{"formula": "CsNaCuTaTe2Se2", "sg": "#40", "xc": "DFT-HSE06", "calculated bandgap [eV]": 2.3}
{"formula": "La2O2Se (lanthanum oxyselenide)", "sg": "#164", "xc": "DFT-r2SCAN", "ρ_calc [g/cm³]": 6.20, "signed distance to the hull of all other phases (positive above) [meV atom⁻¹]": -116, "atomisation energy per atom [eV/atom]": 6.61}
{"formula": "Cu7Al2O10", "sg": "#2", "xc": "r²SCAN+U+rVV10", "ρ_calc [g/cm³]": 5.74, "signed distance to the hull of all other phases (positive above) [meV atom⁻¹]": 45}
{"formula": "HoIrIn", "sg": "#189", "case": "neutral point defect v_Ho, Ho-rich conditions", "xc": "DFT-r2SCAN", "formation enthalpy [eV]": 3.9}
{"formula": "Sr3Fe2TiO8", "sg": "#123", "case": "(110) face", "xc": "r²SCAN+U", "E_surf [J m-2]": 1.2}
{"formula": "Al2(TeO3)3", "sg": "#176", "xc": "r²SCAN+rVV10", "atomic volume [Å³ per atom]": 14}
{"formula": "MoTeO6", "sg": "#148", "xc": "DFT-HSE06", "calculated minimum direct energy gap [eV]": 3.39}
{"formula": "Lu4Co7Ga", "sg": "#166", "case": "point defect H_i", "xc": "DFT-r2SCAN", "H binding energy (one added atom) [eV]": 0.18, "V(host + one H atom) − V(host) [Å3]": -0.5, "ΔM_tot of the cell on adding one H atom [Bohr magnetons]": -1.55}
{"formula": "KNa2CuAg2As2", "sg": "#12", "xc": "DFT-r2SCAN", "formation energy per atom [eV/atom]": -0.4}
{"formula": "Ta2VO3(AsO4)3", "sg": "P2/c", "xc": "r²SCAN+D4", "atomic volume [Å³ per atom]": 12}
{"formula": "Li2ZnGeS4", "sg": "#7", "xc": "DFT-HSE06", "magnetic moment [μ_B/atom]": 0.0}
{"formula": "ZrAl12", "sg": "R-3", "xc": "DFT-r2SCAN", "ρ_calc [g/cm³]": 3.20, "signed distance to the hull of all other phases (positive above) [meV atom⁻¹]": 76, "atomisation energy per atom [eV/atom]": 3.84, "DOS(E_F) [per eV per atom]": 0.44}